DFT results

When the gas-phase reaction Mo(PhEt)(CO)3 → Mo(CO)3 + PhEt (PhEt: ethylbenzene) is calculated with ωB97M-V//PBE0-D3(BJ) in PySCF (remark: not checked against measurements), the bond dissociation enthalpy at 298 K is 275.9 kJ/mol. We ran ωB97M(2)//PBE0-D3(BJ) on the gas-phase reaction V(NEt2)4 → V(NEt2)3 + NEt2 (remark: not checked against measurements) and found that its bond dissociation enthalpy at 298 K is 308.9 kJ/mol. We ran r2SCAN-D4//PBE0-D3(BJ) on the gas-phase reaction SnCl4(OH2) → SnCl4 + H2O (remark: not checked against measurements) and found that its bond dissociation enthalpy at 298 K is 30.6 kJ/mol. We ran r2SCAN-D4//PBE0-D3(BJ) on the gas-phase reaction Ti(NMe2)3(OtBu) → Ti(NMe2)3 + OtBu (remark: not checked against measurements) and found that its bond dissociation enthalpy at 298 K is 445.1 kJ/mol. We ran ωB97M(2)//PBE0-D3(BJ) on the gas-phase reaction MnCp(CO)2(OH2) → MnCp(CO)2 + H2O (remark: this method missed its lab check; far from the other functionals; a ground state's spin is unsure) and found that its bond dissociation enthalpy at 298 K is 134.8 kJ/mol. We ran ωB97M(2)//PBE0-D3(BJ) on the gas-phase reaction W(NH2)6 → W(NH2)5 + NH2 (remark: not checked against measurements) and found that its bond dissociation enthalpy at 298 K is 230.0 kJ/mol. When the gas-phase reaction GeCl3(iPr-amd) → GeCl3 + iPr-amd (iPr-amd: N,N'-diisopropylacetamidinato) is calculated with r2SCAN-D4//PBE0-D3(BJ) (remark: not checked against measurements), the bond dissociation enthalpy at 298 K is 291.6 kJ/mol. When the gas-phase reaction In(dmap) → In + dmap (dmap: 1-dimethylamino-2-propoxo) is calculated with PBE0-D3(BJ) (remark: not checked against measurements; spin-orbit coupling is treated only roughly), the bond dissociation enthalpy at 298 K is 348.1 kJ/mol and the reaction entropy at 298 K and 1 bar is 136 J/(mol K). We ran PBE0-D3(BJ) on the gas-phase reaction Cr(CO)5(PMe3) → Cr(CO)4(PMe3) + CO (remark: this method missed its lab check) and found that its bond dissociation enthalpy at 298 K is 191.7 kJ/mol and its reaction entropy at 298 K and 1 bar is 154 J/(mol K). We ran ωB97M-V//PBE0-D3(BJ) on the gas-phase reaction SbMe2(SMe) → SbMe2 + SMe (remark: not checked against measurements) and found that its bond dissociation enthalpy at 298 K is 245.2 kJ/mol, its Gibbs energy of reaction at 298 K and 1 bar is 200 kJ/mol, its Gibbs energy of reaction at 500 K and 1 bar is 168 kJ/mol and its Gibbs energy of reaction at 700 K and 1 bar is 136 kJ/mol. We ran ωB97M(2)//PBE0-D3(BJ) on the gas-phase reaction SiMe3(SH) → SiMe3 + SH (remark: not checked against measurements) and found that its bond dissociation enthalpy at 298 K is 399.4 kJ/mol. We ran ωB97M-V//PBE0-D3(BJ) on the gas-phase reaction Cu(C5Me5) → Cu + C5Me5 (remark: not checked against measurements) and found that its bond dissociation enthalpy at 298 K is 189.7 kJ/mol, its Gibbs energy of reaction at 298 K and 1 bar is 142 kJ/mol, its Gibbs energy of reaction at 500 K and 1 bar is 111 kJ/mol and its Gibbs energy of reaction at 700 K and 1 bar is 80 kJ/mol. We ran ωB97M(2)//PBE0-D3(BJ) on the gas-phase reaction BiMeCl2 → BiCl2 + Me (remark: not checked against measurements) and found that its bond dissociation enthalpy at 298 K is 215.3 kJ/mol. When the gas-phase reaction HfCl3Br → HfCl3 + Br is calculated with r2SCAN-D4//PBE0-D3(BJ) (remark: not checked against measurements), the bond dissociation enthalpy at 298 K is 436.9 kJ/mol. We ran r2SCAN-D4//PBE0-D3(BJ) on the gas-phase reaction Pt(CO)3(PF3) → Pt(CO)3 + PF3 (remark: not checked against measurements) and found that its bond dissociation enthalpy at 298 K is 84.5 kJ/mol. When the gas-phase reaction RuF3 → RuF2 + F is calculated with PBE0-D3(BJ) (remark: not checked against measurements; spin-orbit coupling is treated only roughly), the bond dissociation enthalpy at 298 K is 310.9 kJ/mol and the reaction entropy at 298 K and 1 bar is 107 J/(mol K).